Simulation summary

We ran DFT-HSE06 on a PdCo₂Ge₂(101) slab (space group #127) (8.8 Å thick) and found that its magnetic moment is 0.60 μB/atom.
When the (001) surface of NiVO4 (space group C2/m) (6.0 Å film) is calculated with DFT-PBEsol, the magnetic moment is 0.19 μB/atom.
When the (0001) surface of Mn2Ga2Si (space group P-3m1) (10.0 Å film) is calculated with vdW-DF-cx, the magnetic moment is 0.87 μB/atom.
When a (100)-oriented slab of In₈Se (t ≈ 11 Å, outermost In atoms replaced with Fe) is calculated with DFT-r2SCAN, the magnetic moment is 0.70 μB/atom.
We ran r2SCAN-L on CoRhNi₆Cu₆ (space group #6) and found that its magnetic moment is 0.41 μB/atom.
When a (101̄0)-oriented slab of Hf₂Mn₃Fe (film thickness ~12 Å, plane indexed on the ordered lattice, Co replacing the outermost Mn atoms) is calculated with BLYP, the magnetic moment is 0.55 μB/atom.
We ran DFT-HSE06 on FeCo₃Ni₂ (space group #12) and found that its magnetic moment is 1.72 μB/atom.
When a nanosheet of MnS₆F₂ (space group #12) (layer number N = 1) is calculated with rVV10 (remark: not the ground state), the magnetic moment is 0.56 μB/atom.
When MnFe4 (space group I4/mmm) is calculated with DFT (LDA), the magnetic moment is 1.78 μB/atom.
When a GdPtP(112̄0) slab (space group #187) (10.3 Å thick) is calculated with DFT-PBEsol, the magnetic moment is 2.34 μB/atom.
We ran HISS on Sc₂IrCo (space group #225) and found that its magnetic moment is 0.05 μB/atom.
We ran rev-vdW-DF2 on CrSb₃Se₆S₂ (space group #12) and found that its magnetic moment is 0.15 μB/atom.